First-principles data

Al2PAs (space group R3m), +3% uniaxial strain along [0001] by r2SCAN+D4 → reciprocal of the direction-averaged inverse hole effective mass 0.306 m_0, ΔE vs. the undeformed cell 9.016 meV per atom, uniaxial tensile stress (negative in compression) 4.503 GPa
ordered Ga₀.₅Al₀.₅Sb (space group Cm), under uniaxial strain of +0.8% in the [001] direction by LDA → mean atomic volume 28 Å³ per atom
ordered Cd₀.₅Zn₀.₅Te (space group R3m) by LDA → mean atomic volume 30 Å³ per atom
CuSnO₂, 2D form by PBE+D3(BJ) (remark: doubtful) → DOS near E_F (about ±0.2 eV) 0.237 states/eV per atom
4H-ZnS (space group P63mc), started as P63mc by HSEsol → theoretical bandgap energy 3.4 eV; vs experimental value: band gap = 3.85 eV (4H)
InB₃N₄ (space group Pmm2) by LDA (remark: doubtful: it relaxed to a cell whose proportions differ from the given one's by over 8%) → formation energy -0.4 eV/atom
L12 MnNi3 (space group Pm-3m), +0.5% biaxial strain in the (111) plane by PBEsol → total density of states (TDOS) at E_F 1.058 states/eV per atom, Fermi velocity averaged over the Fermi surface 2.341 10⁵ m/s, DOS spin polarization near E_F 3.87 %, max. atomic spin moment m_s 3.078 μB, ΔE vs. the undeformed cell 0.688 meV per atom, half-trace of the in-plane stress tensor (compression negative) 2.201 GPa; vs experimental value: unstrained MnNi3 (Pm-3m): ordered moment = 3.18 μB (powder, for Mn, ordered, W = 0.905, neutron diffraction)
TiTa₅C₆ (space group C2/m), (001) biaxial strain, ε = +1.2% by PBEsol → DOS near E_F (about ±0.4 eV) 0.313 states/eV per atom, ΔE vs. the undeformed cell 6.274 meV per atom, half-trace of the in-plane stress tensor (compression negative) 7.606 GPa